{"formula": "pristine Cu(110)", "case": "(dimethylamino)trimethylsilane adsorbed, 1.08 nm² of surface per supercell", "xc": "r²SCAN+rVV10", "shortest distance from the molecule's N to the surface's Cu [Å]": 2.16, "largest relative Si–N bond length change (elongation) in the adsorbed molecule [%]": 4, "net Bader charge on the adsorbed molecule [e]": 0.00}